According to HSE06 on r2SCAN geometries, an In atom (with a share of the trapped electrons; neighbours O at 2.32, 2.37 and 2.51 Å; nearest metal Zn at 3.05 Å; 3.56 Å from the defect) at interstitial H (charge -1; as a hydroxyl; nearest metals Ga at 2.4 Å, In at 2.6 Å, Ga at 2.7 Å, Zn at 2.8 Å and In at 3.3 Å) in InGaZnO$_4$ in the amorphous phase (remark: such values missed their lab check, which had only other elements; a learned potential made the glass; it may ionize in a larger cell; metals trap two of the electrons, and in HSE06 such forms are almost never as stable as charge +1) has a quadrupole coupling C_Q of ¹¹⁵In of 236 MHz and a field-gradient asymmetry η of 0.81.